unsupported (101) nanosheet comprising 8 cationic layers of orthorhombic Pca21-HfO2, polar axis ∥ c, HCl coverage of 3 per 36 Å² cell on each face, face signs from as-cut P | r²SCAN+rVV10 (remark: not checked against measurements; the film left that phase as it relaxed, and what it became depends on the search) | avg. bond length (cation layer no. 7 from the +P surface): 2.112 angstrom | avg. bond length (cation layer no. 8 from the +P surface): 2.231 angstrom